We ran r2SCAN meta-GGA on the (101) surface plane of sodium bismuth sulfide NaBiS2 (No. 92) and found that its surface energy is 0.38 J/m2. When a neutral N vacancy (VN) in Al10C3N6 (No. 160) is calculated with r2SCAN meta-GGA, the change of the net moment by a vacancy is 0.00 μB. We ran r2SCAN+rVV10 on Sc15N17 (P4/mmm) and found that its magnetic moment is 0.00 μB/atom. When Al2CaSiC3 (No. 186) is calculated with r2SCAN meta-GGA, the magnetic moment is 0.00 μB/atom. We ran r2SCAN meta-GGA on the cerium zirconium oxide Ce2ZrO6 (No. 15) and found that its formation energy is -3.68 eV/atom. We ran r2SCAN meta-GGA on the lead nickel oxide Pb2Ni2O7 (No. 227) and found that its density is 8.87 g/cm³, its energy above competing phases is 69 meV/atom, its cohesive energy is 4.11 eV/atom and its states at Fermi level is 0.19 per eV per atom. We ran r2SCAN+D4 on 1T-ZrTe2 (P-3m1) and found that its magnetic moment is 0.00 μB/atom. We ran r2SCAN meta-GGA on the Mn-Ni-Ga compound MnNi2Ga4 (No. 166) and found that its volume is 13.7 Å³/atom. We ran r2SCAN+rVV10 on ordered Zr1.5Ti0.5In2Si3Te (No. 6) and found that its magnetic moment is 0.00 μB/atom. We ran r2SCAN meta-GGA on the potassium tungsten sulfide K3WS4 (No. 62) and found that its formation energy is -1.17 eV/atom. When the (331) surface of spinel CdAl2O4 (Fd-3m) is calculated with r2SCAN meta-GGA (remark: may be polar), the surface energy is 1.62 J/m2. We ran r2SCAN meta-GGA on Ca4H8N2 (No. 8) and found that its volume is 12.1 Å³/atom. We ran r2SCAN+rVV10 on the actinium tantalum oxide AcTaO4 (No. 13) and found that its density is 8.95 g/cm³, its energy above competing phases is 38 meV/atom and its cohesive energy is 7.47 eV/atom. We ran r2SCAN meta-GGA on the manganese osmium silicide Mn2Os3Si (No. 139) and found that its volume is 13.1 Å³/atom. When the zirconium nickel oxide Zr3NiO (No. 63) is calculated with r2SCAN meta-GGA, the bulk modulus is 162 GPa. We ran r2SCAN+U on SrCu2Mo2O8 (P-1) (no spin) and found that its density is 5.01 g/cm³. We ran DD-r2SCANH with spin-orbit coupling on KY2InSe4 (P2/m) and found that its computed band gap is 1.77 eV. When β-NaVO3 (Pnma) is calculated with r2SCAN+rVV10, the shear modulus is 24 GPa and the Young's modulus is 60 GPa. When inverse spinel Ga2MgO4 (No. 74) is calculated with r2SCAN meta-GGA, the density is 5.34 g/cm³, the energy above competing phases is 5 meV/atom and the cohesive energy is 5.04 eV/atom. In experiments on Ga2MgO4 (inverse spinel, Fd-3m), the density is 5.33 g/cm³. We ran HSE06 hybrid DFT on ordered Ba0.5Ca0.5HfO3 (No. 146) and found that its volume is 13.9 Å³/atom. When the (001) surface plane of Bi6CdO20P4 (No. 2) (against: InP) is calculated with band alignment (HSE06, as a correction to r2SCAN) (remark: about 0.4 eV more on a face of like energy), the limiting barrier from InP by HSE06 is 1.00 eV. We ran r2SCAN meta-GGA on the (103) surface plane of BeGeAs2 (No. 92) and found that its surface energy is 0.74 J/m2. We ran r2SCAN+rVV10 on the (20-21) surface plane of bismuth selenide BiSe2 (No. 164) and found that its surface energy is 0.20 J/m2. We ran r2SCAN meta-GGA on the (310) surface plane of AlSi2C2N (No. 36) and found that its surface energy is 2.37 J/m2. We ran r2SCAN meta-GGA on BaCaSn2 (P21/m) and found that its bulk modulus is 35 GPa. We ran HSE06 hybrid DFT on ordered Ga0.25Al0.75As (No. 215) and found that its computed band gap is 1.93 eV. In the lab, Ga0.25Al0.75As (alloy, F-43m) shows a band gap of 2.0 eV (300 K, indirect, Schottky barrier photoresponse). We ran r2SCAN meta-GGA on Ba2CaH6 (Fm-3m) and found that its formation energy is -0.46 eV/atom. We ran band alignment (HSE06, as a correction to r2SCAN+rVV10) on the (010) surface plane of lithium copper aluminum selenide LiCuAl2Se4 (No. 7) and found that its margin for making hydrogen at pH 7 by HSE06 is 0.74 eV, its margin for making oxygen at pH 7 by HSE06 is 1.13 eV and its limiting margin for splitting neutral water by HSE06 at the most stable face is 0.74 eV. When the indium molybdenum oxide InMo3O6 (No. 2) is calculated with r2SCAN meta-GGA, the shear modulus is 34 GPa and the Young's modulus is 87 GPa. When Tl3In5S8 (Cc) is calculated with r2SCAN meta-GGA, the density is 5.29 g/cm³, the energy above competing phases is 38 meV/atom and the cohesive energy is 3.29 eV/atom. When the gadolinium scandium sulfide GdScS3 (No. 62) is calculated with r2SCAN meta-GGA (remark: the magnetic order is undecided), the largest atomic moment is 6.97 μB, the magnetisation is 0.00 T and the lead of parallel spins over the best other order is 0.0 meV per magnetic atom. We ran r2SCAN meta-GGA on Mn3Zn2N (P4132) and found that its density is 7.19 g/cm³, its energy above competing phases is 30 meV/atom, its cohesive energy is 3.19 eV/atom and its states at Fermi level is 0.45 per eV per atom.